First-principles data

LaFeCoB2 (I-4m2), neutral Co-on-B antisite, 25-atom cell / DFT (PBEsol) (remark: doubtful: the average over energy may be far from the value at the Fermi level itself, and can even change the other way) / DOS near E_F (about ±0.4 eV) 0.835 states/eV per atom
monoclinic LaRhSi2 (P21/m, no. 11), neutral missing La atom, 32-atom supercell, referenced to the pure elements / rev-vdW-DF2 (remark: doubtful: it includes the strain energy of another functional's geometry) / formation enthalpy 3.94 eV
rhombohedral InSbSe2 (R-3m, no. 166), (11-20) slab, 10.4 Å slab / r2SCAN+rVV10+SOC (remark: doubtful: it includes the strain energy of another functional's geometry) / surface energy 0.49 J m-2
monoclinic Ni6Au2Sn7Pb5 (Pm, no. 6) / vdW-DF2 / DOS near E_F (about ±0.4 eV) 0.443 states/eV per atom
orthorhombic Dy2IrRu3Si4 (C222, no. 21) / DFT (PBEsol) / total magnetic moment per atom 0.95 Bohr magnetons per atom
monoclinic ordered MoVSe3.5Te0.5 (Cm, no. 8) / HSE06 hybrid DFT / largest on-site spin moment 1.456 Bohr magnetons / DOS near E_F (about ±0.4 eV) 0.044 states/eV per atom / degree of spin polarisation around E_F 47.60 %
HfGeS (P4/nmm) / SCAN+rVV10 / DOS near E_F (about ±0.2 eV) 0.153 states/eV per atom
HfMnIrRh (F-43m) / MACE-MPA-0 (machine-learned potential) (remark: without LO-TO splitting) / highest optical phonon frequency at Γ 208 cm^-1